Calculated properties

hexagonal GaN, fluorine–phosphorus complex (Fᵢ–P_{N}), charge 0, spin 1/2, about Cs symmetry, nucleus: Ga with 4 N at 1.96 to 1.98 Å, 3.18 Å from the atom with the most spin by DD-PBE0 on HSE06 geometries (remark: this charge is never the stable one; rough, as it's sensitive to the k-mesh; the isotropic part lacks core polarization) → A_iso(⁶⁹Ga) -6.91 MHz, b(⁶⁹Ga) (axial hf term, A∥ = a + 2b) 0.41 MHz
ZnGaInO₄ (space group P2/m), vacancy–hafnium complex (v_{Zn}–Hf_{In}), Ga and Zn ordered in rows, charge 0, spin 1/2, on the In site with 6 O at a mean 2.19 Å, about C1 symmetry, nucleus: Ga with 4 O at 1.84 to 1.88 Å, 2.42 Å from the atom with the most spin by HSE06 (remark: this charge is never the stable one; the isotropic part lacks core polarization) → A_iso(⁶⁹Ga) -55.4 MHz, b(⁶⁹Ga) (axial hf term, A∥ = a + 2b) 1.03 MHz
β-Ga₂O₃ (space group C2/m), native gallium interstitial (Gaᵢ), charge +2, spin 1/2, about Cs symmetry, nucleus: Ga with 4 O at 1.86 to 2.00 Å and 1 Ga at 2.49 Å, part of the defect, 2.49 Å from the atom with the most spin by PBEsol on HSE06 geometries (remark: this charge is never the stable one; the isotropic part lacks core polarization) → A_iso(⁶⁹Ga) 835 MHz, b(⁶⁹Ga) (axial hf term, A∥ = a + 2b) 31.2 MHz
zinc-blende GaAs, arsenic on the gallium site (As_{Ga}), charge +1, spin 1/2, about Td symmetry, nucleus: Ga with 4 As at 2.45 to 2.46 Å, 6.13 Å from the atom with the most spin, mean of 12 alike by PBEsol on HSE06 geometries (remark: the isotropic part lacks core polarization) → A_iso(⁶⁹Ga) 25.4 MHz, b(⁶⁹Ga) (axial hf term, A∥ = a + 2b) 0.99 MHz
zinc-blende GaP (space group F4̄3m), phosphorus–gallium divacancy (v_{P}–v_{Ga}), charge +1, spin 1/2, about Cs symmetry, nucleus: Ga with 4 P at 2.35 to 2.38 Å, 2.35 Å from the atom with the most spin by r²SCAN on HSE06 geometries (remark: the isotropic part lacks core polarization; in a test radical the isotropic part was over 25% off the all-electron value) → A_iso(⁶⁹Ga) -44.6 MHz, b(⁶⁹Ga) (axial hf term, A∥ = a + 2b) -1.71 MHz